r2SCAN gives the (114) surface of Li$_{14}$Mg$_4$Cd$_2$ZnSi$_7$Te$_{28}$ (space group I$\bar{4}$) (remark: perhaps lowered by a distortion) a surface formation energy of 0.41 J/m^2.
r2SCAN gives the (210) surface of Sr2TiGeO6 (space group Fm-3m) a surface formation energy of 1.22 J/m^2.
r2SCAN+rVV10 gives the (10$\bar{1}$) surface of (C$_2$H$_6$)(CH$_4$)(HCl)$_2$(PBrF$_2$) (space group P1) (remark: perhaps lowered by a distortion) a surface formation energy of 0.09 J/m^2.
r2SCAN predicts that the (102) surface of V$_2$ReH (space group I$\bar{4}$m2) has a surface formation energy of 2.84 J/m^2.
r2SCAN+rVV10 predicts that the (10$\bar{2}$) surface of NaAu$_4$Ga$_2$ (space group P2$_1$/c) has a surface formation energy of 0.97 J/m^2.
r2SCAN+rVV10 predicts that the (100) surface of PoSe3 (space group P21/m) (remark: perhaps lowered by a distortion) has a surface formation energy of 0.21 J/m^2.
r2SCAN predicts that the (213) surface of beta-Ag$_3$VO$_4$ (remark: perhaps lowered by a distortion) has a surface formation energy of 0.41 J/m^2.
r2SCAN predicts that the (12$\bar{3}$1) surface of SrHg$_4$Cd (space group P$\bar{6}$) has a surface formation energy of 0.49 J/m^2.
r2SCAN+rVV10 predicts that the (100) surface of CsW$_2$(NO$_2$)F$_{14}$ (space group Pa$\bar{3}$) (remark: perhaps lowered by a distortion) has a surface formation energy of 0.21 J/m^2.
r2SCAN gives the (331) surface of half-Heusler TaCoSn (space group F-43m) (no spin) (remark: may be polar) a surface formation energy of 2.51 J/m^2.
r2SCAN gives the (0001) surface of LiInP (space group P$\bar{3}$m1) a surface formation energy of 0.40 J/m^2.
r2SCAN predicts that the (010) surface of Ti$_3$ON (space group Imm2) has a surface formation energy of 1.62 J/m^2.
r2SCAN gives the (112) surface of Sc6Au5 (space group Immm) a surface formation energy of 1.28 J/m^2.
r2SCAN+rVV10 gives the (210) surface of Ti$_5$NbTe$_2$ (space group P$\bar{4}$m2) a surface formation energy of 1.71 J/m^2.
r2SCAN gives the (120) surface of K$_3$TlZn$_2$Si$_2$Te$_8$ (space group P222) (remark: perhaps lowered by a distortion) a surface formation energy of 0.29 J/m^2.
r2SCAN predicts that the (0001) surface of Na$_4$LiAgAl$_2$F$_{12}$ (space group R3) (remark: perhaps lowered by a distortion) has a surface formation energy of 0.53 J/m^2.
r2SCAN gives the (001) surface of Pd$_5$SnSi (space group P4/mmm) a surface formation energy of 1.44 J/m^2.
r2SCAN predicts that the (10$\bar{1}$0) surface of MgTa$_3$N$_4$ (space group P$\bar{3}$m1) has a surface formation energy of 2.06 J/m^2.
r2SCAN gives the (110) facet of lithium gold aluminum arsenide Li₂AuAlAs₂ (space group I4̄2d) a surface formation energy of 0.52 J/m^2.
r2SCAN predicts that the (101) surface of VH$_2$ (space group I4/mmm) has a surface formation energy of 1.01 J/m^2.
r2SCAN gives the (10$\bar{1}$1) surface of Ti$_3$BeB$_5$ (space group P$\bar{6}$2m) a surface formation energy of 3.60 J/m^2.
r2SCAN gives the (10$\bar{1}$0) surface of Co$_5$Te$_8$ (space group P$\bar{3}$m1) a surface formation energy of 0.65 J/m^2.
r2SCAN+rVV10 gives the (112) surface of NaAsN$_2$ (space group I$\bar{4}$2d) (remark: may be polar) a surface formation energy of 2.02 J/m^2.
r2SCAN predicts that the (130) surface of BaPbSi$_2$O$_6$ (space group Cmcm) has a surface formation energy of 0.83 J/m^2.